DFT results

r2SCAN gives Ga3Bi (P4mm) a N(EF) of 0.40 per eV per atom.

r2SCAN predicts that Ti8CoAl2 (Immm) has a N(EF) of 0.72 per eV per atom.

r2SCAN gives La2Pt4AgZn3 (P-4m2) a N(EF) of 0.43 per eV per atom.

r2SCAN gives Ba3PdIn (C2/m) a N(EF) of 0.57 per eV per atom.

r2SCAN gives rhombohedral Th2Co17 a N(EF) of 1.02 per eV per atom.

r2SCAN gives ScMn3Ni8 (P3m1) a N(EF) of 1.00 per eV per atom.

r2SCAN predicts that Ba2RhZn3Sn4 (P-4m2) has a N(EF) of 0.53 per eV per atom.

r2SCAN predicts that TiFeNiZn (F-43m) has a N(EF) of 0.61 per eV per atom.